First-principles data

Crystal; Symmetry; Functional; Result
NiVTe; P-3m1; r2SCAN+rVV10; "interband ε2 (0.5 eV) 47; interband ε2 (0.75 eV) 17; interband ε2 (1 eV) 18; interband ε2 (1.25 eV) 16; interband ε2 (1.5 eV) 19; interband ε2 (2 eV) 18"
Heusler Zr₂TiAl; -; r2SCAN; "interband ε2 (3 eV) 19; interband ε2 (5 eV) 7.4"
Pd2SbTe2; C2/m; r2SCAN; "interband ε2 (3 eV) 9.4; interband ε2 (5 eV) 5.1"
orthorhombic Sc₂AlSi; Amm2; r2SCAN; "interband ε2 (0.5 eV) 48; interband ε2 (0.75 eV) 29; interband ε2 (1 eV) 16; interband ε2 (1.25 eV) 14; interband ε2 (1.5 eV) 14; interband ε2 (2 eV) 15"
tetragonal DyIr₂Si₂; P4/nmm; r2SCAN; "interband ε2 (3 eV) 10; interband ε2 (5 eV) 8.8"
orthorhombic LaYRhPd; Amm2; r2SCAN; "interband ε2 (0.5 eV) 34; interband ε2 (0.75 eV) 31; interband ε2 (1 eV) 33; interband ε2 (1.25 eV) 25; interband ε2 (1.5 eV) 20; interband ε2 (2 eV) 21"
Ca2AgGa; Amm2; r2SCAN; "interband ε2 (0.5 eV) 43; interband ε2 (0.75 eV) 33; interband ε2 (1 eV) 22; interband ε2 (1.25 eV) 19; interband ε2 (1.5 eV) 16; interband ε2 (2 eV) 9.8"
monoclinic Cu₃Au₂Zn₂; C2/m; r2SCAN; "interband ε2 (3 eV) 7.7; interband ε2 (5 eV) 5.1"
cubic LiMgPtGe; F4̄3m; r2SCAN; "interband ε2 (3 eV) 10; interband ε2 (5 eV) 8.3"
monoclinic Sr₂Pd₆SiSb; C2/m; r2SCAN; "interband ε2 (0.5 eV) 52; interband ε2 (0.75 eV) 33; interband ε2 (1 eV) 20; interband ε2 (1.25 eV) 17; interband ε2 (1.5 eV) 15; interband ε2 (2 eV) 16"
tetragonal CaGa₂Al₆; P4/mmm; r2SCAN; "interband ε2 (0.5 eV) 63; interband ε2 (0.75 eV) 47; interband ε2 (1 eV) 50; interband ε2 (1.25 eV) 55; interband ε2 (1.5 eV) 47; interband ε2 (2 eV) 40"
monoclinic BaBSe₃; C2/m; r2SCAN+rVV10; "interband ε2 (0.5 eV) 0.02; interband ε2 (0.75 eV) 0.07; interband ε2 (1 eV) 0.43; interband ε2 (1.25 eV) 0.44; interband ε2 (1.5 eV) 0.53; interband ε2 (2 eV) 0.28"
SrCdInGa2; I-4m2; r2SCAN; "interband ε2 (3 eV) 18; interband ε2 (5 eV) 4.8"
hexagonal Ti₂IrAl₃; P6₃/mmc; r2SCAN; "interband ε2 (0.5 eV) 50; interband ε2 (0.75 eV) 43; interband ε2 (1 eV) 40; interband ε2 (1.25 eV) 31; interband ε2 (1.5 eV) 24; interband ε2 (2 eV) 24"
Ba4RhAg2; C2/m; r2SCAN; "interband ε2 (3 eV) 8.0; interband ε2 (5 eV) 2.5"
hexagonal SmAgSi; P6̄2m; r2SCAN; "interband ε2 (3 eV) 18; interband ε2 (5 eV) 7.1"